When K3InV2O8 (space group P-3m1) is calculated with r2SCAN, the electron effective mass in the ab plane is 4.0 mₑ. When HoCrO4F (space group #12) is calculated with r2SCAN, the conduction-band effective mass at 8° from [10−1] is 1.7 mₑ, the conduction-band effective mass along b is 2.5 mₑ and the conduction-band effective mass at 12° from [101] is 2.7 mₑ. We ran r2SCAN on K3Nb3Si2O13 (space group P-62c) and found that its electron effective mass in the ab plane is 16 mₑ and its electron effective mass along [001] is 0.42 mₑ. We ran r2SCAN on K2MgNp3O12 (space group #12) and found that its conduction-band effective mass along b is 20 mₑ. We ran r2SCAN+rVV10 on BP2H5 (space group #1) and found that its conduction-band effective mass at 11° from [1−1−1] is 0.61 mₑ, its conduction-band effective mass at 17° from [111] is 1.2 mₑ and its electron effective mass at 19° from the b axis is 1.9 mₑ. When Ba2YWO6 (space group #84) is calculated with r2SCAN+U, the electron effective mass in the ab plane is 0.53 mₑ and the electron effective mass along [001] is 14 mₑ. We ran r2SCAN+U on NiScF6 (space group R-3) and found that its electron effective mass in the ab plane is 14 mₑ. When Rb2Hf3OF12 (space group #166) is calculated with r2SCAN, the electron effective mass in the ab plane is 46 mₑ. When K5NaI6 (space group #12) is calculated with r2SCAN+rVV10, the conduction-band effective mass at 3° from [101] is 0.33 mₑ and the conduction-band effective mass normal to that direction is 0.34 mₑ. When RbHgBeF6 (space group #5) is calculated with r2SCAN, the conduction-band effective mass along a is 11 mₑ and the effective electron mass along c* is 32 mₑ. We ran r2SCAN+rVV10 on SbTeCl (space group #186) and found that its electron effective mass in the ab plane is 0.15 mₑ and its electron effective mass along [001] is 0.68 mₑ. When Sr2NBr (space group #166) is calculated with r2SCAN, the electron effective mass in the ab plane is 0.54 mₑ and the electron effective mass along [001] is 0.58 mₑ. When Rb6HgSe4 (space group #186) is calculated with r2SCAN+rVV10, the electron effective mass in the ab plane is 0.32 mₑ and the electron effective mass along [001] is 0.37 mₑ. When CsCaUBr6 (space group P-31c) is calculated with r2SCAN+U, the electron effective mass in the ab plane is 6.8 mₑ. When CaBiO(PO4) (space group #2) is calculated with r2SCAN, the conduction-band effective mass at 26° from [1−10] is 0.97 mₑ, the conduction-band effective mass along the [110] axis is 2.1 mₑ and the conduction-band effective mass at 20° from [011] is 3.5 mₑ. When KAl(BH4)4 (space group #70) is calculated with r2SCAN, the electron effective mass along [001] is 0.92 mₑ, the conduction-band effective mass along a is 1.4 mₑ and the conduction-band effective mass along b is 3.1 mₑ.